Calculated properties

## β-Ga$_2$O$_3$, C at the O position, O site type: 3 × Ga at mean 1.91 Å, spin polarization 0 μB at q = +4 and 1 μB at q = +3, metastable minimum used for q = +4
DD-r²SCAN results
remark: it has rearranged away from the named sites; one charge is never the lowest (negative U); an unsure charge correction; such barriers missed their lab check, and real ones can be far lower
Marcus-theory energy barrier to electron capture, initial charge +4: 0.17 eV

## beta-Si$_3$N$_4$ [P6$_3$/m], C interstitial, total spin moment of 2 μB in the 0 charge state and 1 μB in the -1 charge state
DFT-r2SCAN results
remark: other motions may carry the capture; the carrier changes its orbital on the way; such barriers missed their lab check, and real ones can be far lower
Marcus-theory energy barrier to electron capture, initial charge 0: 0.61 eV

## 4H-SiC, Si monovacancy, Si k-site, spin moment 3 μB at q = -1, 2 μB at q = -2, not the ground-state structure at q = -1 but a metastable one
DFT-HSE06 results
remark: such barriers missed their lab check, and real ones can be far lower
Marcus-theory energy barrier to electron capture, initial charge -1: 0.14 eV

## bixbyite In2O3 [Ia-3], Cu on In's site, on the In site with 6 O neighbours at a mean 2.18 Å, net spin 2 μB at charge 0 and 1 μB at charge -1, in a metastable form at charge -1
DFT-r2SCAN results
remark: one charge would lose its carrier to a band; from an extrapolated curve; such barriers missed their lab check, and real ones can be far lower
Marcus-theory energy barrier to electron capture, initial charge 0: 0.21 eV

## monoclinic HfO2 [P21/c], interstitial C, net spin 0 μB at charge 0 and 1 μB at charge -1, in a metastable form at charge 0
DFT-HSE06 results
remark: one charge is never the lowest (negative U); the host also self-traps holes; such barriers missed their lab check, and real ones can be far lower
Marcus barrier for valence-band hole capture by the -1 charge state: 0.83 eV

## diamond cubic Si [Fd-3m], Sb–N complex (Sb$_{\mathrm{Si}}$–N$_{\mathrm{i}}$), total spin moment of 0 μB in the +2 charge state and 1 μB in the +1 charge state
DD-r²SCAN results
remark: other motions may carry the capture; such barriers missed their lab check, and real ones can be far lower
Marcus-theory energy barrier to electron capture, initial charge +2: 1.56 eV

## wurtzite GaN [P6$_3$mc], native Ga interstitial, total spin moment of 0 μB in the +3 charge state and 1 μB in the +2 charge state
HISS results
remark: such barriers missed their lab check, and real ones can be far lower
Marcus-theory energy barrier to electron capture, initial charge +3: 0.18 eV
classical hole capture barrier at charge +2 from the configuration coordinate diagram: 0.93 eV
Marcus barrier for valence-band hole capture by the +2 charge state: 0.59 eV

## alpha-Al$_2$O$_3$, Cd at the Al position, total spin moment of 1 μB in the 0 charge state and 0 μB in the -1 charge state
DFT-r2SCAN results
remark: such barriers missed their lab check, and real ones can be far lower
Marcus barrier for valence-band hole capture by the -1 charge state: 0.01 eV

## α-quartz SiO$_2$, native Si interstitial, M$_{tot}$ = 0 μ_B at q = +2, M$_{tot}$ = 1 μ_B at q = +1, metastable state at q = +1
DFT-r2SCAN results
remark: one vibration describes it poorly; such barriers missed their lab check, and real ones can be far lower
Marcus-theory energy barrier to electron capture, initial charge +2: 0.23 eV
Marcus barrier for valence-band hole capture by the +1 charge state: 0.91 eV

## w-AlN, Zr at the Al position, total spin moment of 0 μB in the +1 charge state and 1 μB in the 0 charge state
HISS results
remark: such barriers missed their lab check, and real ones can be far lower
Marcus-theory energy barrier to electron capture, initial charge +1: 0.14 eV

## monoclinic ZrO2 [P21/c], Ru on Zr's site, net spin 2 μB at charge 0 and 1 μB at charge -1
DD-r²SCAN results
remark: the host also self-traps holes; such barriers missed their lab check, and real ones can be far lower
Marcus barrier for valence-band hole capture by the -1 charge state: 1.46 eV

## zinc-blende GaAs, Pt at the Ga position, total spin moment of 1 μB in the 0 charge state and 0 μB in the -1 charge state
DFT-r2SCAN results
remark: the spin is unsure; a lower electronic state was found; such barriers missed their lab check, and real ones can be far lower
Marcus-theory energy barrier to electron capture, initial charge 0: 0.08 eV
Marcus barrier for valence-band hole capture by the -1 charge state: 0.35 eV